Computed values

Migration of the silicon interstitial in Zr (zirconium) (No. 194) was studied in optB86b-vdW on r2SCAN geometries (remark: not checked against measurements), where its solution energy at the highest saddle (against bulk Si) equals 0.81 eV.
The ($\mathrm{H_{i}}$ + $\mathrm{B_{Si}}$) complex in alpha-quartz silica (charge 0, C1 symmetry, local vibrational mode: the 3rd highest of 7) was studied in HSE06 at r2SCAN's lattice (remark: its lab check passed, but had no case like this), where its harmonic wavenumber equals 1351 cm-1.
Within HISS, interstitial F in amorphous In-Ga-Zn-O with an In:Ga:Zn atomic ratio of 5:1:3 (fluoride site in the -1 state, F–cation distances 2.12 Å (In) and 2.12 Å (Zn), E$_F$ at the CB edge, ref. ½F$_2$) (remark: a learned potential made the glass; not checked against measurements; one site in one model) is found to have a formation energy (charge -1) of -4.06 eV.
Within optB88-vdW//rev-vdW-DF2, adsorbed layer of I atoms on Pt(111) (slab cell with a surface area of 1.29 nm²) is found to have a mean formation energy per adsorbate (5.4 per nm², against I2(g)) of -1.47 eV, a mean formation energy per adsorbate (6.2 per nm², against I2(g)) of -1.38 eV and a mean formation energy per adsorbate (7.0 per nm², against I2(g)) of -1.32 eV.